Computed values

[harmonic transition-state theory on r²SCAN+rVV10//rev-vdW-DF2] elementary step CH3F* + * → CH3* + F* on Ru(0001) (remark: the same calculation in rev-vdW-DF2 missed its lab check on barriers): log10 k_fwd (s⁻¹) at 200 °C = -0.9, log10 k_fwd (s⁻¹) at 300 °C = 1.3, log10 k_fwd (s⁻¹) at 400 °C = 2.8, log10(k_rev/s⁻¹) at 300 °C, per site at unit coverages = -11.0, log10 of the reaction probability per incident gas molecule at 300 °C = -9.9
[HSE06] Mn-doped polar orthorhombic HfO2 (Pca2₁) with Mn on 9.38% of cation sites and charge-compensating vacancies on 4.69% of O sites, stress-free, one quasi-random Hf29Mn3O61 cell, single domain, axis 1 the long one and 3 along the polarization as counted from fluorite (remark: not checked against measurements; the polar phase is strongly distorted): d33,f with in-plane substrate clamping, along c = 1.81 pm/V
[r2SCAN] In2O3 with an amorphous structure, O atom (bonded to 3 In; 3.39 Å from the defect) at interstitial H (charge -1; as a hydroxyl; nearest metals In at 2.2 Å, In at 2.4 Å, In at 2.5 Å, In at 3.0 Å and In at 3.4 Å) (remark: such values missed their lab check; a learned potential made the glass; it may ionize in a larger cell; metals trap two of the electrons, and in HSE06 such forms are almost never as stable as charge +1): ¹⁷O quadrupolar coupling constant C_Q = 3.94 MHz, EFG asymmetry parameter η = 0.53
[scalar-relativistic PBE0] an isolated pair of neutral Rb and Rh atoms, lowest electronic state found, relative to the separate atoms (remark: not checked against measurements): E_int at R = 0.7 Å = 815.4 eV, E_int at R = 0.8 Å = 502.0 eV, E_int at R = 0.9 Å = 306.8 eV, E_int at R = 1 Å = 187.2 eV, E_int at R = 1.1 Å = 115.5 eV, E_int at R = 1.2 Å = 71.95 eV
[DLPNO-CCSD(T)/CBS//B3LYP-D4 plus ωB97M-V/SMD solvation] aqueous cleavage of the Si-F bond of Si(OSiH3)3-F (a cluster model of fluorinated SiO2) by acid hydrolysis with H3O⁺, 3 further explicit waters, etchant at 1 mol/L, associative path (remark: this method missed its lab check; probably too high, as the hydronium must stay beside the bond): activation free energy at 25 °C (largest rise from the reactants or any earlier minimum) = 123.7 kJ mol⁻¹, log₁₀(k_TST/s⁻¹) per bond (25 °C, [etchant] = 1 M) = -8.9
[DD-PBE0 on HSE06 geometries] diamond cubic silicon in Fd-3m, substitutional Ta, charge 0, spin 1/2, about D2d symmetry, nucleus: Si with 4 Si at 2.36 Å, 6.66 Å from the atom with the most spin, mean of 8 alike (remark: the isotropic part lacks core polarization): isotropic HFCC of ²⁹Si = -2.03 MHz, anisotropic ²⁹Si hyperfine constant b (A∥ = a + 2b) = -0.05 MHz
[RPBE ΔSCF on r²SCAN+rVV10 geometries] bare Co(0001), Cl atom (in Cl4Mo; bonded to Mo, and to 2 Co of the surface) of reacted MoCl5 (split into Cl4Mo (on Co) and Cl (on Co)), coverage 1.19 per nm² (remark: not checked against measurements; other products may be lower): Cl 2p3/2 binding energy shift relative to Cl bonded to H in gas-phase HCl (work function of the adsorbate-free surface added) = -3.89 eV
[rev-vdW-DF2] β-Si3N4(0001) with 6.0 NH2/nm² and 6.0 NH/nm², band of the torsion of CH3 bonded to N (the lower in wavenumber of 2 such; one mode per cell) at the reacting site after the step N-H* + HfCp(NMe2)3 → N-Hf(C5H5)(NMe2)2* + HNMe2, 1.5 nm² cell (remark: such values missed their lab check in r2SCAN+rVV10; the product may have lower forms; less sure, as it couples to atoms that were held): ω_harm = 286 cm-1
[PBE0-D3(BJ)] gaseous SiMe2Cl2: Si-C internuclear separation (center-ligand) = 1.849 Å, Si-Cl internuclear separation (center-ligand) = 2.059 Å, IAO net atomic charge on the central silicon atom = 1.20 e, Bader charge of the central Si atom = 2.88 e
[RPBE ΔSCF on r²SCAN+rVV10 geometries] Mo(110), with half a layer of O in threefold hollows (2×1), B atom (bonded to 4 H and B; 1.9 Å above the adsorbate-free surface's top heavy atom) of intact adsorbed B2H6, coverage 0.89 per nm² (remark: not checked against measurements; at best metastable, as a reacted form is lower): B 1s core-electron binding energy shift (ΔCEBE) from B attached to 4 H and another B in an isolated B2H6 molecule, with the adsorbate-free slab's work function added = -1.93 eV
[r2SCAN] a-InGaZnO (In:Ga:Zn = 3:1:2), O atom (neighbours Zn at 1.87 Å (which has 3 O), Zn at 1.97 Å (4 O), In at 2.14 Å (6 O); 3.0 Å from the defect) at an O vacancy (charge +1; the missing O was bonded to 1 In, 1 Ga and 2 Zn; nearest metals Ga at 2.0 Å, Zn at 2.1 Å, Zn at 2.3 Å, In at 2.6 Å and Ga at 3.3 Å) (remark: a learned potential made the glass; this form is never the stable one in HSE06): local s spin magnetization inside the PAW sphere = 0.002 electrons, p component of the local spin magnetization in the PAW sphere = 0.027 electrons
[HISS] oxygen interstitial (O_i) in amorphous In-Ga oxide with In:Ga = 1:5, at a site where it rests at charge 0 as a peroxide ion, with O bonded to Ga at 1.96 Å, Ga at 1.98 Å, and O bonded to In at 2.06 Å, In at 2.26 Å (remark: a learned potential made the glass; not checked against measurements, and a related check on crystals missed; a single hole may be bound too weakly; one site in one model): effective electron–electron correlation energy U = -1.11 eV
[scalar-relativistic ωB97M-V] an isolated pair of neutral Cs and Bi atoms, lowest electronic state found, relative to the separate atoms (remark: not checked against measurements; lacks spin-orbit coupling, which matters here): E_int at R = 2 Å = 10.31 eV, E_int at R = 2.2 Å = 4.737 eV, E_int at R = 2.4 Å = 1.975 eV, E_int at R = 2.6 Å = 0.658 eV, E_int at R = 2.8 Å = -0.156 eV, E_int at R = 3 Å = -0.734 eV
[B3LYP-D4/C-PCM] the first intermediate in the aqueous oxidation of the Ge-Si bond of GeH2(SiH3)-SiH3 (a cluster model of SiGe) by H2O2 with NH3, 3 further explicit waters, etchant at 1 mol/L, its parts already together, multistep oxidation; at this point: with the bond whole: germanium–silicon separation along the bond to the leaving group = 2.423 Å
[transition-state theory on ωB97M-V//r²SCAN+rVV10] amorphous SiO2 with 4.1 OH/nm², reaction O-H* + Hf(MeCp)2Me2 → O-Hf(MeCp)2Me* + CH4 (Hf(MeCp)2Me2 = dimethylbis(methylcyclopentadienyl)hafnium) at a full inhibitor layer of (dimethylamino)trimethylsilane (bound by SiMe3(NMe2) + H* → SiC3H9* + C2H7N; 2.8 per nm²), less one molecule per cell,, 1.45 nm² cell, gas at 10 Pa (remark: not checked against measurements; one patch of a glass that a learned potential made; the slab has a lower form; with estimated vibrations): Arrhenius activation energy for reaction from the adsorbed state (250 °C) = 1.16 eV, log10 k_fwd (k_fwd in s⁻¹, adsorbed reactant) at 250 °C = 1.0, log10(k_rev/s⁻¹) at 250 °C = -7.2, log10 γ (γ = reaction probability per collision) at 250 °C = -9.4
[RPBE on rescaled r²SCAN geometries] tantalum nitride in P-6m2, free-standing (0001) slab, 0.72 nm thick,, 5 atomic layers, both faces Ta-terminated (remark: functionals differ widely on its moments): N(EF) = 0.618 states/(eV atom)
[LAK on r²SCAN geometries] a-InGaZnO (In:Ga:Zn = 1:2:1), In atom (neighbours O at 2.13, 2.13, 2.21, 2.21, 2.27 and 2.32 Å; nearest metal Ga at 3.04 Å; 3.41 Å from the defect) at an O vacancy (charge +1; the missing O was bonded to 1 In, 1 Ga and 1 Zn; nearest metals Ga at 1.9 Å, Zn at 2.0 Å, In at 2.6 Å, In at 3.1 Å and Ga at 3.4 Å) (remark: not checked against measurements; a learned potential made the glass; the isotropic part lacks core polarization; this form is never the stable one in HSE06): isotropic hyperfine parameter a for In-115 = 54.0 MHz, A_min(¹¹⁵In) (hyperfine principal value of smallest magnitude) = 53.8 MHz, ¹¹⁵In hyperfine interaction along the principal axis of second-strongest coupling = 54.1 MHz, A_max(¹¹⁵In) (hyperfine principal value of largest magnitude) = 54.2 MHz
[HSE06] wurtzite gallium nitride in P63mc, P substitutional on N (remark: this charge state isn't settled): minimum P–Ga interatomic distance in charge state +1 = 2.21 Å, P dopant offset from the lattice site at q = +1 = 0.07 Å, minimum P–Ga interatomic distance in charge state 0 = 2.20 Å, P dopant offset from the lattice site at q = 0 = 0.04 Å
[r2SCAN] polar orthorhombic (Pca21) Hf0.5Zr0.5O2 with Ge on 6.25% of the cation sites, (001) film at +1% biaxial strain, one quasi-random Hf15Zr15Ge2O64 cell, uniform polarization reversal with the polar and spacer layers swapping roles (remark: the same calculation in r2SCAN+rVV10 missed its lab check; real films switch at far lower fields): intrinsic coercive field from the maximum slope of the switching path, forward = 19.9 MV/cm, intrinsic coercive field from the maximum slope of the switching path, backward = 21.3 MV/cm
[r²SCAN+rVV10] ClF3 adsorbed on Si0.5Ge0.5(100), with OH on each dimer's Si and H on its Ge, on alternate sides of the row, coverage 0.82 per nm², intact (remark: one random arrangement of the alloy; at best metastable, as a reacted form is lower in r2SCAN+rVV10): adsorption-induced deformation energy of the surface = 0.33 eV, adsorbate deformation energy = 0.53 eV, interaction energy of the strained adsorbate and surface in the distortion/interaction analysis = -1.71 eV, Ec^nl contribution to E_ads = -0.16 eV, ΔZPE of adsorption = 0.00 eV, largest harmonic wavenumber of the adsorbed species = 553 cm-1
[scalar-relativistic r²SCAN] an isolated pair of neutral Hg atoms, lowest electronic state found, the interaction energy over the bare nuclei's repulsion (remark: not checked against measurements): ratio of the interatomic potential to the unscreened nuclear Coulomb repulsion at 1 Å = 0.00430, ratio of the interatomic potential to the unscreened nuclear Coulomb repulsion at 1.1 Å = 0.00307, ratio of the interatomic potential to the unscreened nuclear Coulomb repulsion at 1.2 Å = 0.00219, ratio of the interatomic potential to the unscreened nuclear Coulomb repulsion at 1.3 Å = 0.00158, ratio of the interatomic potential to the unscreened nuclear Coulomb repulsion at 1.4 Å = 0.00114, ratio of the interatomic potential to the unscreened nuclear Coulomb repulsion at 1.5 Å = 0.000815
[r²SCAN+rVV10] initially bare NiAl(110), after adsorbing 17.3 N per nm², 0.92 nm² cell (remark: a rebuilt layer, which a real surface needn't reach): number of back bonds broken in the simulation cell = 56
[rev-vdW-DF2//r²SCAN+rVV10] TiN (100), bare, reaction NMe3 → C3H8N* + H* (by C-H scission, with the H going to the surface's N; NMe3 = trimethylamine), 1.16 nm² cell (remark: not checked against measurements): E(adsorbed products) − E(separated reactants) = 0.48 eV
[r2SCAN] amorphous In-Ga-Zn oxide (In:Ga:Zn = 5:1:6), O atom (bonded to 4 Zn; 2.62 Å from the defect) at an O vacancy (charge 0; the missing O was bonded to 1 In, 1 Ga and 2 Zn; nearest metals Ga at 1.7 Å, In at 1.8 Å, Zn at 1.9 Å, Zn at 2.8 Å and Zn at 2.9 Å) (remark: not checked against measurements; a learned potential made the glass; with the core hole its sign may differ): initial-state O 1s core-level binding energy shift relative to the O average in the defect-free film = 0.35 eV, change in the atom's initial-state O 1s binding energy on introducing the defect = 0.51 eV